- an isolated pair of neutral Ni and Y atoms, lowest electronic state found, relative to the separate atoms: scalar-relativistic CCSD(T) (remark: not checked against measurements) E$_{int}$ at R = 0.35 Å 4791.8 eV, E$_{int}$ at R = 0.4 Å 3341.5 eV, E$_{int}$ at R = 0.45 Å 2391.5 eV, E$_{int}$ at R = 0.5 Å 1741.6 eV, E$_{int}$ at R = 0.6 Å 982.7 eV, E$_{int}$ at R = 0.7 Å 538.8 eV
- neutral As atom interacting with a neutral Tc atom in vacuum, lowest electronic state found, relative to the separate atoms: scalar-relativistic PBE0 (remark: not checked against measurements) E$_{int}$ at R = 0.3 Å 8908.1 eV, E$_{int}$ at R = 0.35 Å 5956.4 eV, E$_{int}$ at R = 0.4 Å 4137.2 eV, E$_{int}$ at R = 0.45 Å 2995.9 eV, E$_{int}$ at R = 0.5 Å 2171.4 eV, E$_{int}$ at R = 0.6 Å 1143.5 eV
- neutral Ne atom interacting with a neutral Pd atom in vacuum, lowest electronic state found, relative to the separate atoms: scalar-relativistic LDA (remark: not checked against measurements) E$_{int}$ at R = 1.8 Å 1.156 eV, E$_{int}$ at R = 2 Å 0.315 eV, E$_{int}$ at R = 2.2 Å 0.029 eV, E$_{int}$ at R = 2.4 Å -0.060 eV, E$_{int}$ at R = 2.6 Å -0.078 eV
- neutral Mg atom interacting with a neutral Ba atom in vacuum, lowest electronic state found, relative to the separate atoms: scalar-relativistic LDA (remark: not checked against measurements) E$_{int}$ at R = 1.1 Å 87.25 eV, E$_{int}$ at R = 1.2 Å 63.84 eV, E$_{int}$ at R = 1.3 Å 46.61 eV, E$_{int}$ at R = 1.4 Å 33.72 eV, E$_{int}$ at R = 1.5 Å 24.35 eV, E$_{int}$ at R = 1.6 Å 17.63 eV
- neutral Mg atom interacting with a neutral La atom in vacuum, lowest electronic state found, relative to the separate atoms: scalar-relativistic MP2 (remark: not checked against measurements) E$_{int}$ at R = 0.6 Å 733.0 eV, E$_{int}$ at R = 0.7 Å 443.8 eV, E$_{int}$ at R = 0.8 Å 274.7 eV, E$_{int}$ at R = 0.9 Å 178.7 eV, E$_{int}$ at R = 1 Å 122.9 eV, E$_{int}$ at R = 1.1 Å 88.27 eV
- neutral He atom interacting with a neutral Ir atom in vacuum, lowest electronic state found, relative to the separate atoms: scalar-relativistic ωB97M-V (remark: not checked against measurements) E$_{int}$ at R = 0.35 Å 694.9 eV, E$_{int}$ at R = 0.4 Å 489.9 eV, E$_{int}$ at R = 0.45 Å 351.4 eV, E$_{int}$ at R = 0.5 Å 255.8 eV
- neutral Re atom interacting with a neutral Pb atom in vacuum, lowest electronic state found, relative to the separate atoms: scalar-relativistic PBE0 (remark: not checked against measurements) E$_{int}$ at R = 1 Å 355.4 eV, E$_{int}$ at R = 1.1 Å 227.9 eV
- neutral Ge atom interacting with a neutral Hf atom in vacuum, lowest electronic state found, relative to the separate atoms: scalar-relativistic r2SCAN (remark: not checked against measurements; lacks spin-orbit coupling, which matters here) E$_{int}$ at R = 1 Å 174.3 eV, E$_{int}$ at R = 1.1 Å 110.1 eV, E$_{int}$ at R = 1.2 Å 69.82 eV, E$_{int}$ at R = 1.3 Å 44.41 eV, E$_{int}$ at R = 1.4 Å 28.21 eV, E$_{int}$ at R = 1.5 Å 17.64 eV
- neutral Xe atom interacting with a neutral Tl atom in vacuum, lowest electronic state found, relative to the separate atoms: scalar-relativistic LDA (remark: not checked against measurements; lacks spin-orbit coupling, which matters here) E$_{int}$ at R = 1.2 Å 159.4 eV, E$_{int}$ at R = 1.3 Å 106.8 eV, E$_{int}$ at R = 1.4 Å 72.70 eV, E$_{int}$ at R = 1.5 Å 50.17 eV, E$_{int}$ at R = 1.6 Å 34.95 eV, E$_{int}$ at R = 1.8 Å 17.26 eV
- neutral Cl atom interacting with a neutral Ca atom in vacuum, lowest electronic state found, relative to the separate atoms: scalar-relativistic LDA (remark: not checked against measurements) E$_{int}$ at R = 1 Å 80.93 eV, E$_{int}$ at R = 1.1 Å 53.16 eV, E$_{int}$ at R = 1.2 Å 36.16 eV, E$_{int}$ at R = 1.3 Å 24.84 eV, E$_{int}$ at R = 1.4 Å 15.85 eV, E$_{int}$ at R = 1.5 Å 9.385 eV
- an isolated pair of neutral Tc and Os atoms, lowest electronic state found, relative to the separate atoms: scalar-relativistic MP2 (remark: not checked against measurements; lacks spin-orbit coupling, which matters here) E$_{int}$ at R = 1.2 Å 81.14 eV, E$_{int}$ at R = 1.3 Å 45.60 eV, E$_{int}$ at R = 1.4 Å 23.85 eV, E$_{int}$ at R = 2 Å -3.486 eV
- an isolated pair of neutral Rb and Bi atoms, lowest electronic state found, relative to the separate atoms: scalar-relativistic r2SCAN (remark: not checked against measurements; lacks spin-orbit coupling, which matters here) E$_{int}$ at R = 3 Å -0.650 eV